Q: What does DFT-HSE06 give for interstitial H in amorphous In-W-Zn oxide (In:W:Zn = 3:1:2) (155-atom sample no. 4, Fermi level at the conduction band minimum, against ½H2) (remark: a learned potential made the glass; the activation energy is too high, to judge by measurements on In-Ga-Zn oxides)?
A: The formation plus migration energy for long-range diffusion, from the lowest-energy site, charge state +1 is 0.58 eV.

Task: estimate the HISS result for hydrogen interstitial (H_i) in amorphous In-Si oxide with In:Si = 5:1 (155-atom model no. 2, EF = E_CBM, chemical potential from ½H₂) (remark: a learned potential made the glass; the activation energy is too high, to judge by measurements on In-Ga-Zn oxides).
Answer: formation plus migration energy for long-range diffusion, from the lowest-energy site, charge state +1 0.19 eV

Task: estimate the DFT-HSE06 result for interstitial H in amorphous In-Zn oxide (In:Zn = 1:2) (156-atom sample no. 6, Fermi level at the conduction band minimum, against ½H2) (remark: a learned potential made the glass; the activation energy is too high, to judge by measurements).
Answer: formation plus migration energy for long-range diffusion, from the lowest-energy site, charge state +1 0.08 eV

Q: What does HSE06 (relaxed in HSE06) give for H_i in low-density a-InGaZnO₄ (ρ = 5.53 g/cm³) (168-atom model no. 5, EF = E_CBM, chemical potential from ½H₂) (remark: a learned potential made the glass; the activation energy is too high, to judge by measurements)?
A: The formation plus migration energy for long-range diffusion, from the lowest-energy site, charge state +1 is 0.24 eV.

Task: estimate the DD-PBE0 result for H_i in a-InGaSnZnO (In:Ga:Sn:Zn = 2:1:1:2) (145-atom model no. 1, EF = E_CBM, chemical potential from ½H₂) (remark: a learned potential made the glass; the activation energy is too high, to judge by measurements on In-Ga-Zn oxides).
Answer: formation plus migration energy for long-range diffusion, from the lowest-energy site, charge state +1 0.71 eV

Task: estimate the DD-PBE0 result for H interstitial in 2:2:1 (In:Ga:Zn) amorphous In-Ga-Zn oxide (168-atom model no. 2, EF = E_CBM, chemical potential from ½H₂) (remark: a learned potential made the glass; the activation energy is too high, to judge by measurements).
Answer: formation plus migration energy for long-range diffusion, from the lowest-energy site, charge state +1 0.59 eV

Task: estimate the DFT-HSE06 result for hydrogen interstitial (H_i) in amorphous In-Hf oxide with In:Hf = 5:1 (155-atom model no. 1, EF = E_CBM, chemical potential from ½H₂) (remark: a learned potential made the glass; the activation energy is too high, to judge by measurements on In-Ga-Zn oxides).
Answer: formation plus migration energy for long-range diffusion, from the lowest-energy site, charge state +1 0.30 eV

Task: estimate the HISS result for interstitial H in amorphous In-Sn oxide (In:Sn = 5:1) (155-atom sample no. 1, Fermi level at the conduction band minimum, against ½H2) (remark: a learned potential made the glass; the activation energy is too high, to judge by measurements on In-Ga-Zn oxides).
Answer: formation plus migration energy for long-range diffusion, from the lowest-energy site, charge state +1 0.14 eV